First-principles data

Within MACE-MPA-0 (machine-learned potential), tetragonal MnFe$_2$Co$_3$ intermetallic [P4/mmm, No. 123] (+2.4% (110) biaxial strain) is found to have a volume per atom of 12 Å^3/atom.